First-principles data

With r2SCAN, we obtain for Nb2V3Ni (P63/mmc) a C_abs/V of a small sphere in water (400–700 nm) of 11 μm²/μm³ and a C_abs/V of a small sphere in water (700–1350 nm) of 3.7 μm²/μm³. Calculations on SrIr2Ga9 (P6/mmm) with r2SCAN yield a C_abs/V of a small sphere in water (400–700 nm) of 9.3 μm²/μm³ and a C_abs/V of a small sphere in water (700–1350 nm) of 2.4 μm²/μm³. With r2SCAN, we obtain for Sc4NS3 (Cmmm) a C_abs/V of a small sphere in water (400–700 nm) of 29 μm²/μm³ and a C_abs/V of a small sphere in water (700–1350 nm) of 10 μm²/μm³. Calculations on BaZn2AlSn (I4mm) with r2SCAN yield a C_abs/V of a small sphere in water (400–700 nm) of 12 μm²/μm³ and a C_abs/V of a small sphere in water (700–1350 nm) of 7.0 μm²/μm³. Calculations on HfZn2 (P-62m) with r2SCAN yield a C_abs/V of a small sphere in water (400–700 nm) of 13 μm²/μm³ and a C_abs/V of a small sphere in water (700–1350 nm) of 3.9 μm²/μm³. Calculations on Y3ScIn12 (P4/mmm) with r2SCAN yield a C_abs/V of a small sphere in water (400–700 nm) of 13 μm²/μm³ and a C_abs/V of a small sphere in water (700–1350 nm) of 3.5 μm²/μm³. With r2SCAN+rVV10, we obtain for Ba2Ag4GeSb3 (P-4m2) a C_abs/V of a small sphere in water (400–700 nm) of 16 μm²/μm³ and a C_abs/V of a small sphere in water (700–1350 nm) of 9.7 μm²/μm³. Calculations on Ba2IrAuZn6 (Fm-3m) with r2SCAN yield a C_abs/V of a small sphere in water (400–700 nm) of 9.8 μm²/μm³ and a C_abs/V of a small sphere in water (700–1350 nm) of 6.3 μm²/μm³.